amorphous SiO2 with 4.1×10¹⁴ OH/cm², HfI4 adsorbed on a full inhibitor layer of bis(dimethylamino)dimethylsilane (bound by SiMe2(NMe2)2 + H* → SiC4H12N* + C2H7N; 2.1 per nm²), less one molecule per cell,, cell footprint 1.45 nm² by ωB97M-V//r2SCAN+rVV10 (remark: not checked against measurements; one patch of a glass that a learned potential made; the reference layer relaxed to a lower form; the slab has a lower form) => molecular ΔE_ads (negative for binding) -1.21 eV
amorphous Si3N4 with 4.3×10¹⁴ cm⁻² NH2 and 4.3×10¹⁴ cm⁻² NH, Mo(CO)6 adsorbed on a full inhibitor layer of butylamine (bound by BuNH2 → C4H11N*; 1.7 per nm²), less one molecule per cell,, cell footprint 1.16 nm² by rev-vdW-DF2//r2SCAN+rVV10 (remark: not checked against measurements; one patch of a glass that a learned potential made; the slab has a lower form) => molecular ΔE_ads (negative for binding) -0.47 eV
bare Ru(0001), RuO4 adsorbed on a full inhibitor layer of bis(dimethylamino)dimethylsilane (bound by SiMe2(NMe2)2 → SiC6H17N2* + ½ H2; 1.9 per nm²), 1.57 nm² cell by r2SCAN+rVV10 (remark: not checked against measurements; the adsorbed precursor is ionized, so this holds only at about one per cell) => molecular ΔE_ads (negative for binding) -1.58 eV